DFT results

As3MnPt4Y2 (P-4m2, #115) | SevenNet-l3i5 (machine-learned potential) | lowest Γ-point phonon frequency excluding acoustic modes (imaginary reported as negative): -47.58 cm^-1
Ge3H3O6Y (R3m, #160) | PBEsol | average volume per atom: 14.0 Å³/atom
Ga7As4Sb3 (R3) | SevenNet-l3i5 (machine-learned potential) (remark: without LO-TO splitting) | highest Γ-point phonon frequency: 214 cm^-1
BiO6Pb2Sc (R-3, #148), +0.75% uniaxial deformation along [0001] | SevenNet-l3i5+D3(BJ) (machine-learned potential) | average volume per atom: 14.3 Å³/atom
Mn2CoGe (F-43m) | PBEsol (remark: doubtful) | average volume per atom: 11.3 Å³/atom
Au7Ni2 (P-31m, #162) | EAM (force field) (remark: without LO-TO splitting) | highest Γ-point phonon frequency: 171 cm^-1
BaCa3Sr2 (P4/mmm, #123) | r2SCAN | lattice constant a: 4.757 Å | lattice parameter c: 13.56 Å | crystallographic density D_x: 2.342 g/cm^3 | average nearest-neighbour interatomic distance: 4.029 Å | min. Sr–1NN distance: 4.005 Å | longest center-to-vertex distance in the Sr coordination polyhedron: 4.757 Å
GaN2Sc (P-3m1, #164) | HSE06 | computed E_g: 1.59 eV
MgCd2Hg2Se5 (C2) | HSE06 | relative energy E_rel (reference: I-4m2 ordering): 1.530 meV/atom
Y4CuO7 (C2/m) | r2SCAN | DOS within ~0.4 eV of E_F: 0.063 states/eV per atom
AsNiTa2 (P21/m, #11) | r2SCAN | lattice constant a: 5.121 Å | cell parameter along the b axis: 3.581 Å | lattice parameter c: 7.052 Å | crystallographic density D_x: 13.54 g/cm^3 | average nearest-neighbour interatomic distance: 2.435 Å | lattice parameter β (conventional cell): 109.9 deg
As2Cu2MgSr (P-3m1, #164) | PET-MAD-S 1.6 (machine-learned potential) (remark: without LO-TO splitting) | highest Γ-point phonon frequency: 228 cm^-1